- gaseous BFCl, name: chlorofluoroboron: binary-encounter-Bethe (BEB) theory on Hartree-Fock orbitals with an ωB97M-V threshold (remark: not checked against measurements) peak total electron-impact ionization cross section 5.54 Å², electron energy at the peak of the ionization cross section 82 eV